With DFT (r2SCAN), we obtain for an O atom (bonded to 1 In, 2 Ga and 1 Zn; 3.24 Å from the defect) at interstitial H (charge -1; as a hydroxyl; nearest metals Ga at 2.3 Å, Ga at 2.4 Å, Ga at 2.7 Å, Zn at 2.7 Å and Zn at 2.7 Å) in amorphous InGaZnO4 (remark: not checked against measurements; a learned potential made the glass; the structure isn't a minimum in HSE06; it may ionize in a larger cell; metals trap two of the electrons, and in HSE06 such forms are almost never as stable as charge +1; includes a lasting rearrangement of the glass; without the cell's charged background, about 0.2 eV higher per unit of positive charge; with the core hole its sign may differ) an initial-state O 1s core-level shift (CLS) from the mean O binding energy in the defect-free film of 0.62 eV and a ΔE$_B$(O 1s, initial state) with respect to the same site in the defect-free cell of 0.14 eV.

With DFT (r2SCAN), we obtain for an O atom (bonded to 3 In and 1 Ga; 3.48 Å from the defect) at interstitial H (charge +1; as a hydroxyl; nearest metals Zn at 2.5 Å, In at 2.6 Å, Ga at 2.6 Å, In at 2.7 Å and In at 3.0 Å) in amorphous In-Ga-Zn oxide (In:Ga:Zn = 4:1:1) (remark: not checked against measurements; a learned potential made the glass; without the cell's charged background, about 0.2 eV higher per unit of positive charge; with the core hole its sign may differ) an initial-state O 1s core-level shift (CLS) from the mean O binding energy in the defect-free film of -0.20 eV and a ΔE$_B$(O 1s, initial state) with respect to the same site in the defect-free cell of -0.06 eV.

With DFT (r2SCAN), we obtain for an O atom (bonded to 1 In, 1 Ga and 1 Zn; 3.07 Å from the defect) at an O vacancy holding one H (charge -1; as H on metal; the missing O was bonded to 1 In, 1 Ga and 2 Zn; nearest metals Ga at 1.9 Å, Zn at 2.0 Å, Zn at 2.3 Å, In at 2.9 Å and Zn at 3.5 Å) in a-InGaZnO (In:Ga:Zn = 1:3:6) (remark: not checked against measurements; a learned potential made the glass; it may ionize in a larger cell; metals trap two of the electrons, and in HSE06 such forms are almost never as stable as charge +1; without the cell's charged background, about 0.2 eV higher per unit of positive charge; with the core hole its sign may differ) an initial-state O 1s core-level shift (CLS) from the mean O binding energy in the defect-free film of 0.12 eV and a ΔE$_B$(O 1s, initial state) with respect to the same site in the defect-free cell of 0.13 eV.

With DFT (r2SCAN), we obtain for an O atom (bonded to 3 Ga; 2.71 Å from the defect) at interstitial H (charge -1; as a hydroxyl; nearest metals Ga at 2.3 Å, Ga at 2.5 Å, Ga at 2.6 Å, Ga at 2.9 Å and Ga at 3.2 Å) in amorphous Ga$_2$O$_3$ (remark: not checked against measurements; a learned potential made the glass; metals trap two of the electrons, and in HSE06 such forms are almost never as stable as charge +1; includes a lasting rearrangement of the glass; without the cell's charged background, about 0.2 eV higher per unit of positive charge; with the core hole its sign may differ) an initial-state O 1s core-level shift (CLS) from the mean O binding energy in the defect-free film of -0.23 eV and a ΔE$_B$(O 1s, initial state) with respect to the same site in the defect-free cell of -0.21 eV.

Calculations on an O atom (bonded to 2 In and 1 Ga; 2.46 Å from the defect) at an O vacancy holding one H (charge -1; as H on metal; the missing O was bonded to 1 In and 2 Ga; nearest metals In at 1.5 Å, Ga at 1.7 Å, Ga at 2.7 Å, Ga at 3.5 Å and In at 3.7 Å) in amorphous In-Ga-O with In:Ga = 1:1 with DFT (r2SCAN) (remark: not checked against measurements; a learned potential made the glass; metals trap two of the electrons, and in HSE06 such forms are almost never as stable as charge +1; without the cell's charged background, about 0.2 eV higher per unit of positive charge; with the core hole its sign may differ) yield an initial-state O 1s core-level shift (CLS) from the mean O binding energy in the defect-free film of -0.54 eV and a ΔE$_B$(O 1s, initial state) with respect to the same site in the defect-free cell of -0.10 eV.

With DFT (r2SCAN), we obtain for an O atom (bonded to 3 In; 3.04 Å from the defect) at interstitial H (charge +1; as a hydroxyl; nearest metals In at 2.4 Å, Ga at 2.6 Å, In at 2.7 Å, In at 2.9 Å and Ga at 3.2 Å) in amorphous In-Ga-O with In:Ga = 3:1 (remark: not checked against measurements; a learned potential made the glass; without the cell's charged background, about 0.2 eV higher per unit of positive charge; with the core hole its sign may differ) an initial-state O 1s core-level shift (CLS) from the mean O binding energy in the defect-free film of -0.01 eV and a ΔE$_B$(O 1s, initial state) with respect to the same site in the defect-free cell of 0.07 eV.

Calculations on an O atom (bonded to 2 In and 1 Ga; 2.81 Å from the defect) at interstitial H (charge +1; as a hydroxyl; nearest metals Ga at 2.4 Å, In at 2.7 Å, In at 2.8 Å, Ga at 2.9 Å and Zn at 3.0 Å) in a-InGaZnO (In:Ga:Zn = 2:1:1) with DFT (r2SCAN) (remark: not checked against measurements; a learned potential made the glass; without the cell's charged background, about 0.2 eV higher per unit of positive charge; with the core hole its sign may differ) yield an initial-state O 1s core-level shift (CLS) from the mean O binding energy in the defect-free film of -0.08 eV and a ΔE$_B$(O 1s, initial state) with respect to the same site in the defect-free cell of 0.13 eV.

With DFT (r2SCAN), we obtain for an O atom (bonded to 1 In and 3 Ga; 2.47 Å from the defect) at an O vacancy (charge 0; the missing O was bonded to 1 In and 3 Ga; nearest metals In at 1.8 Å, Ga at 1.9 Å, Ga at 2.3 Å, Ga at 2.3 Å and Ga at 3.2 Å) in amorphous In-Ga-O with In:Ga = 1:2 (remark: not checked against measurements; a learned potential made the glass; with the core hole its sign may differ) an initial-state O 1s core-level shift (CLS) from the mean O binding energy in the defect-free film of 0.25 eV and a ΔE$_B$(O 1s, initial state) with respect to the same site in the defect-free cell of 0.33 eV.

Calculations on an O atom (bonded to 1 In and 2 Ga; 3.37 Å from the defect) at an O vacancy holding one H (charge -1; as H on metal; the missing O was bonded to 2 In and 1 Ga; nearest metals Ga at 1.8 Å, In at 1.8 Å, In at 2.0 Å, Ga at 3.2 Å and Ga at 3.2 Å) in a-InGaZnO (In:Ga:Zn = 1:3:2) with DFT (r2SCAN) (remark: not checked against measurements; a learned potential made the glass; it may ionize in a larger cell; metals trap two of the electrons, and in HSE06 such forms are almost never as stable as charge +1; without the cell's charged background, about 0.2 eV higher per unit of positive charge; with the core hole its sign may differ) yield an initial-state O 1s core-level shift (CLS) from the mean O binding energy in the defect-free film of 0.05 eV and a ΔE$_B$(O 1s, initial state) with respect to the same site in the defect-free cell of -0.34 eV.

Calculations on an O atom (bonded to 2 Ga and 1 Zn; 3.62 Å from the defect) at an O vacancy holding one H (charge +1; as H on metal; the missing O was bonded to 2 Ga and 1 Zn; nearest metals Zn at 1.9 Å, Ga at 2.1 Å, Ga at 2.2 Å, Ga at 3.2 Å and Zn at 3.2 Å) in amorphous Ga-Zn oxide (Ga:Zn = 1:1) with DFT (r2SCAN) (remark: not checked against measurements; a learned potential made the glass; without the cell's charged background, about 0.2 eV higher per unit of positive charge; with the core hole its sign may differ) yield an initial-state O 1s core-level shift (CLS) from the mean O binding energy in the defect-free film of 0.01 eV and a ΔE$_B$(O 1s, initial state) with respect to the same site in the defect-free cell of -0.14 eV.

With DFT (r2SCAN), we obtain for an O atom (neighbours Ga at 1.90 Å (which has 4 O), Zn at 1.99 Å (4 O), In at 2.13 Å (6 O), In at 2.20 Å (6 O)) in a-InGaZnO (In:Ga:Zn = 1:2:1) (defect-free quenched configuration #4) (remark: not checked against measurements; a learned potential made the glass) an initial-state O 1s core-level shift (CLS) from the mean O binding energy in the defect-free film of 0.58 eV.

Calculations on an O atom (bonded to 3 In; to 4 In without the defect; 3.81 Å from the defect) at interstitial H (charge -1; as a hydroxyl; nearest metals In at 2.6 Å, In at 2.6 Å, Zn at 2.7 Å, In at 2.7 Å and Zn at 2.7 Å) in amorphous In-Zn oxide (In:Zn = 1:1) with DFT (r2SCAN) (remark: not checked against measurements; a learned potential made the glass; the structure isn't a minimum in HSE06; it may ionize in a larger cell; metals trap two of the electrons, and in HSE06 such forms are almost never as stable as charge +1; includes a lasting rearrangement of the glass; without the cell's charged background, about 0.2 eV higher per unit of positive charge; with the core hole its sign may differ) yield an initial-state O 1s core-level shift (CLS) from the mean O binding energy in the defect-free film of -0.30 eV and a ΔE$_B$(O 1s, initial state) with respect to the same site in the defect-free cell of -0.14 eV.

Calculations on an O atom (bonded to 1 In and 2 Zn; to 1 In and 3 Zn without the defect; 3.76 Å from the defect) at interstitial H (charge -1; as H on metal; nearest metals Zn at 1.6 Å, Zn at 1.8 Å, Zn at 2.3 Å, Zn at 3.1 Å and In at 3.3 Å) in amorphous In-Zn-O with In:Zn = 1:2 with DFT (r2SCAN) (remark: not checked against measurements; a learned potential made the glass; usually not the lowest form at this charge; includes a lasting rearrangement of the glass; without the cell's charged background, about 0.2 eV higher per unit of positive charge; with the core hole its sign may differ) yield an initial-state O 1s core-level shift (CLS) from the mean O binding energy in the defect-free film of -0.42 eV and a ΔE$_B$(O 1s, initial state) with respect to the same site in the defect-free cell of -0.41 eV.

With DFT (r2SCAN), we obtain for an O atom (bonded to 1 In and 2 Ga; 2.75 Å from the defect) at an O vacancy holding one H (charge -1; as H on metal; the missing O was bonded to 1 In, 1 Ga and 2 Zn; nearest metals Zn at 1.9 Å, Ga at 1.9 Å, Zn at 2.4 Å, In at 3.2 Å and Ga at 3.4 Å) in a-InGaZnO (In:Ga:Zn = 3:1:2) (remark: not checked against measurements; a learned potential made the glass; it may ionize in a larger cell; metals trap two of the electrons, and in HSE06 such forms are almost never as stable as charge +1; without the cell's charged background, about 0.2 eV higher per unit of positive charge; with the core hole its sign may differ) an initial-state O 1s core-level shift (CLS) from the mean O binding energy in the defect-free film of 0.53 eV and a ΔE$_B$(O 1s, initial state) with respect to the same site in the defect-free cell of 0.27 eV.

With DFT (r2SCAN), we obtain for an O atom (bonded to 2 In and 1 Ga; 2.90 Å from the defect) at an O vacancy holding two H (charge 0; as two H on metals; the missing O was bonded to 3 In; nearest metals In at 1.9 Å, In at 2.2 Å, In at 2.3 Å, Zn at 2.9 Å and Zn at 3.2 Å) in a-InGaZnO (In:Ga:Zn = 4:2:3) (remark: not checked against measurements; a learned potential made the glass; with the core hole its sign may differ) an initial-state O 1s core-level shift (CLS) from the mean O binding energy in the defect-free film of -0.04 eV and a ΔE$_B$(O 1s, initial state) with respect to the same site in the defect-free cell of -0.16 eV.

Calculations on an O atom (bonded to 4 In; 3.05 Å from the defect) at an O vacancy holding two H (charge +2; as one H on metal and a hydroxyl; the missing O was bonded to 4 In and 1 Zn; nearest metals Zn at 2.0 Å, In at 2.3 Å, In at 2.6 Å, In at 2.7 Å and In at 2.8 Å) in amorphous In-Zn-O with In:Zn = 5:1 with DFT (r2SCAN) (remark: not checked against measurements; a learned potential made the glass; without the cell's charged background, about 0.2 eV higher per unit of positive charge; with the core hole its sign may differ) yield an initial-state O 1s core-level shift (CLS) from the mean O binding energy in the defect-free film of 0.58 eV and a ΔE$_B$(O 1s, initial state) with respect to the same site in the defect-free cell of 0.26 eV.

Calculations on an O atom (bonded to 1 In, 1 Ga and 1 Zn; to 2 In and 1 Ga without the defect; 2.38 Å from the defect) at an O vacancy (charge +2; the missing O was bonded to 3 In and 1 Zn; nearest metals In at 2.1 Å, Zn at 2.1 Å, In at 2.3 Å, In at 2.7 Å and In at 3.3 Å) in amorphous In-Ga-Zn oxide (In:Ga:Zn = 2:1:2) with DFT (r2SCAN) (remark: not checked against measurements; a learned potential made the glass; without the cell's charged background, about 0.2 eV higher per unit of positive charge; with the core hole its sign may differ) yield an initial-state O 1s core-level shift (CLS) from the mean O binding energy in the defect-free film of -0.19 eV and a ΔE$_B$(O 1s, initial state) with respect to the same site in the defect-free cell of 0.32 eV.

Calculations on an O atom (bonded to 3 In; 3.16 Å from the defect) at interstitial H (charge -1; as H on metal; nearest metals In at 1.9 Å, In at 2.2 Å, In at 2.5 Å, In at 3.4 Å and In at 3.6 Å) in amorphous In-Ga-Zn oxide (In:Ga:Zn = 10:1:1) with DFT (r2SCAN) (remark: not checked against measurements; a learned potential made the glass; usually not the lowest form at this charge; includes a lasting rearrangement of the glass; without the cell's charged background, about 0.2 eV higher per unit of positive charge; with the core hole its sign may differ) yield an initial-state O 1s core-level shift (CLS) from the mean O binding energy in the defect-free film of -0.22 eV and a ΔE$_B$(O 1s, initial state) with respect to the same site in the defect-free cell of 0.04 eV.

Calculations on an O atom (bonded to 1 In, 1 Ga and 2 Zn; 2.78 Å from the defect) at an O vacancy (charge +2; the missing O was bonded to 1 In and 3 Zn; nearest metals In at 2.0 Å, Zn at 2.4 Å, Zn at 2.4 Å, Zn at 2.5 Å and Zn at 3.1 Å) in a-InGaZnO (In:Ga:Zn = 1:1:4) with DFT (r2SCAN) (remark: not checked against measurements; a learned potential made the glass; without the cell's charged background, about 0.2 eV higher per unit of positive charge; with the core hole its sign may differ) yield an initial-state O 1s core-level shift (CLS) from the mean O binding energy in the defect-free film of 0.51 eV and a ΔE$_B$(O 1s, initial state) with respect to the same site in the defect-free cell of 0.35 eV.

With DFT (r2SCAN), we obtain for an O atom (bonded to 4 In; to 3 In without the defect; 3.94 Å from the defect) at an O vacancy (charge 0; the missing O was bonded to 3 In and 1 Zn; nearest metals In at 1.7 Å, In at 1.9 Å, Zn at 2.2 Å, In at 2.7 Å and In at 3.5 Å) in a-InGaZnO (In:Ga:Zn = 5:1:3) (remark: not checked against measurements; a learned potential made the glass; with the core hole its sign may differ) an initial-state O 1s core-level shift (CLS) from the mean O binding energy in the defect-free film of 0.20 eV and a ΔE$_B$(O 1s, initial state) with respect to the same site in the defect-free cell of 0.21 eV.

With DFT (r2SCAN), we obtain for an O atom (bonded to 1 In, 2 Ga and 1 Zn; 3.08 Å from the defect) at an O vacancy holding one H (charge +1; as H on metal; the missing O was bonded to 1 In and 2 Zn; nearest metals Zn at 1.8 Å, In at 2.0 Å, Zn at 2.8 Å, Zn at 2.9 Å and Zn at 3.0 Å) in amorphous In-Ga-Zn oxide (In:Ga:Zn = 1:1:2) (remark: not checked against measurements; a learned potential made the glass; without the cell's charged background, about 0.2 eV higher per unit of positive charge; with the core hole its sign may differ) an initial-state O 1s core-level shift (CLS) from the mean O binding energy in the defect-free film of 0.20 eV and a ΔE$_B$(O 1s, initial state) with respect to the same site in the defect-free cell of -0.14 eV.

With DFT (r2SCAN), we obtain for an O atom (bonded to 2 In and 2 Zn; 2.94 Å from the defect) at an O vacancy (charge +2; the missing O was bonded to 2 In and 2 Zn; nearest metals In at 2.2 Å, Zn at 2.5 Å, Zn at 2.5 Å, In at 2.7 Å and In at 3.2 Å) in amorphous In-Zn-O with In:Zn = 1:3 (remark: not checked against measurements; a learned potential made the glass; without the cell's charged background, about 0.2 eV higher per unit of positive charge; with the core hole its sign may differ) an initial-state O 1s core-level shift (CLS) from the mean O binding energy in the defect-free film of 0.14 eV and a ΔE$_B$(O 1s, initial state) with respect to the same site in the defect-free cell of 0.08 eV.

Calculations on an O atom (bonded to 1 In and 3 Zn; 3.22 Å from the defect) at an O vacancy holding one H (charge -1; as H on metal; the missing O was bonded to 3 In; nearest metals In at 2.1 Å, In at 2.1 Å, In at 2.3 Å, In at 3.5 Å and Zn at 3.5 Å) in amorphous In-Zn-O with In:Zn = 1:5 with DFT (r2SCAN) (remark: not checked against measurements; a learned potential made the glass; it may ionize in a larger cell; metals trap two of the electrons, and in HSE06 such forms are almost never as stable as charge +1; without the cell's charged background, about 0.2 eV higher per unit of positive charge; with the core hole its sign may differ) yield an initial-state O 1s core-level shift (CLS) from the mean O binding energy in the defect-free film of 0.01 eV and a ΔE$_B$(O 1s, initial state) with respect to the same site in the defect-free cell of -0.16 eV.

With DFT (r2SCAN), we obtain for an O atom (bonded to 2 In and 1 Ga; 3.32 Å from the defect) at an O vacancy holding one H (charge +1; as H on metal; the missing O was bonded to 3 In and 1 Ga; nearest metals Ga at 2.1 Å, In at 2.2 Å, In at 2.3 Å, In at 2.6 Å and Zn at 3.6 Å) in amorphous In-Ga-Zn oxide (In:Ga:Zn = 3:2:1) (remark: not checked against measurements; a learned potential made the glass; without the cell's charged background, about 0.2 eV higher per unit of positive charge; with the core hole its sign may differ) an initial-state O 1s core-level shift (CLS) from the mean O binding energy in the defect-free film of -0.34 eV and a ΔE$_B$(O 1s, initial state) with respect to the same site in the defect-free cell of 0.01 eV.